DFT results

Fe2Pd8Al (No. 12)
functional: hybrid DFT (HSE06)
electronic DOS in a window of about ±0.4 eV centered on the Fermi energy: 0.358 states/eV per atom
electron spin polarization in an energy window around EF: -38.08 %
largest local magnetic moment (spin contribution): 3.715 Bohr magnetons